[WC] Mg2SnGe2O8 (#12) (remark: doubtful: the cell and its end members may not have kept one structure): excess enthalpy over a mechanical mixture of C2/m Mg2Ge3O8 and C2/m Mg2Sn3O8 = 15.06 meV per atom